TlZnCrO4(OH) [Pnma] by DD-r2SCANH with spin-orbit coupling => computed band gap 3.03 eV
monoclinic ThSeS [P2<sub>1</sub>/m, No. 11] by HSE06 => computed E<sub>g</sub>^dir 3.48 eV